Calculated properties

H-terminated Si(100)-(2×1) (one H per dimer atom), etch step (*O)(*Si)(*SiH)SiF + HF(g) → (*Si)(*SiH)SiF2···*OH (HF adding across the Si-O back bond; O inserted in one of its back bonds), supercell cross-section 1.18 nm²; RPBE//r2SCAN+rVV10 (remark: not checked against measurements); adsorption energy of the pre-reaction complex (negative if exothermic): -0.08 eV; ΔE (separated reactants → product): 0.73 eV; ΔE$_{rxn}$ (separated reactants → product, best site found): 0.54 eV